Simulation summary

## Sc₃FeCo₂ (P4/mmm)
r2SCAN meta-GGA results
plasma frequency: 4.63 eV
rms Fermi velocity: 4.76 ×10⁵ m/s
resistivity times mean free path: 12.6 ×10⁻¹⁶ Ω m²
lowest plasma frequency: 4.24 eV
highest plasma frequency: 4.82 eV
resistivity times mean free path along best axis: 11.0 ×10⁻¹⁶ Ω m²

## Ca₂Ni₄IrSb₃ (P-4m2)
r2SCAN meta-GGA results
plasma frequency: 3.64 eV
rms Fermi velocity: 3.57 ×10⁵ m/s
resistivity times mean free path: 14.8 ×10⁻¹⁶ Ω m²
lowest plasma frequency: 2.03 eV
highest plasma frequency: 4.22 eV
resistivity times mean free path along best axis: 11.1 ×10⁻¹⁶ Ω m²

## Ti₃Te₃S (P2₁/m)
r2SCAN meta-GGA results
plasma frequency: 1.92 eV
rms Fermi velocity: 2.63 ×10⁵ m/s
resistivity times mean free path: 39.0 ×10⁻¹⁶ Ω m²
lowest plasma frequency: 0.75 eV
highest plasma frequency: 3.05 eV
resistivity times mean free path along best axis: 16.3 ×10⁻¹⁶ Ω m²

## La₂Mg₄NiRh (Amm2)
r2SCAN meta-GGA results
plasma frequency: 3.29 eV
rms Fermi velocity: 3.88 ×10⁵ m/s
resistivity times mean free path: 18.6 ×10⁻¹⁶ Ω m²
lowest plasma frequency: 2.50 eV
highest plasma frequency: 3.95 eV
resistivity times mean free path along best axis: 13.0 ×10⁻¹⁶ Ω m²